Simulation summary

DFT-PBEsol predicts that Mo$_3$Fe$_3$Ge$_2$ (Pmmm) (remark: doubtful: it includes the strain energy of another functional's geometry) has an energy of formation of 0.02 eV per atom.

r²SCAN+D3(BJ) gives P substituting for S (next to 3 Sn) in TiSnS2Te2 (P3m1) (1 in 8) a density of states within about 0.4 eV of the Fermi level of 0.331 states/eV per atom.

DFT-PBE predicts that neutral interstitial Si in ordered Si$_{0.5}$Ge$_{0.25}$Sn$_{0.25}$ (R3m) (periodic cell with 28 atoms) has a largest shift of a host atom of 0.806 Å.

PBE+D3(BJ) gives epsilon-indium monoselenide a volume of 29.2 Å³ per atom.

PET-OMat-S (machine-learned potential) gives TiTaV$_2$O$_8$ (P2/m) (remark: doubtful: the cell and its end members may not have kept one structure) an energy of mixing from TiV3O8 and TiTa3O8 in the P2/m structure of -93.92 meV/atom.

DFT-PBE predicts that a (11$\bar{2}$0) surface slab of NbN (niobium nitride) (t ≈ 9 Å, outermost Nb atoms replaced with Sc) has a work function of 2.73 eV.

PET-OMat-S (machine-learned potential) gives Hf$_2$Zr$_2$C$_3$N (R$\bar{3}$m) a volume of 12.6 Å³ per atom.

DFT-r2SCAN gives a neutral Sb-on-Se antisite in Sb3AsSe3 (R3m) (28-atom cell, from the pure elements) (remark: doubtful: it includes the strain energy of another functional's geometry) a defect formation energy of 1.31 eV.

DFT-PBE predicts that a neutral S antisite on the W site in a sheet of ordered W$_{0.5}$Mo$_{0.5}$S$_2$ (periodic cell with 36 atoms) has an ionization potential of 5.46 eV.

DFT-r2SCAN gives the (100) orthorhombic osmium diboride surface (7.2-Å-thick slab) (remark: doubtful: it includes the strain energy of another functional's geometry) a surface energy of 2.67 J/m².

PET-OMAD-S (machine-learned potential) gives a neutral vacancy on the Si sublattice (site 3 of 4) in SnSi$_4$C$_3$Ge$_2$ (P3m1) (30-atom simulation cell, with respect to the elemental phases) a defect formation energy of 2.98 eV.

DFT (LDA) gives Ge incorporated on the In sublattice in InBi (indium bismuthide) (P4/nmm) (25% Ge doping) a density of states within about 0.4 eV of the Fermi level of 0.372 states/eV per atom.

PET-OMat-S (machine-learned potential) gives Co$_3$NiB$_2$ (Fmm2) an energy of formation of -0.25 eV per atom.

SevenNet-0+D3(BJ) (machine-learned potential) predicts that C substituting for P in Ga4PAs2Sb (P3m1) (1 in 4) has a substitution energy of 3.25 eV.

DFT-PBE predicts that the (101) surface of CdIn2Se4 (I-42m) (10.6 Å film) has a mean distance to the nearest neighbour of 2.568 Å, a distance between the film's outermost nuclei of 9.653 Å and a shortest distance between two atoms of 2.490 Å.

DFT-PBE gives the (110) NaLiSe surface (F$\bar{4}$3m) (18.4-Å-thick slab) (remark: doubtful: the cells may differ in a second way, such as a distortion that only some of them made, so their differences needn't come from the stated change) an ionization potential of 4.45 eV.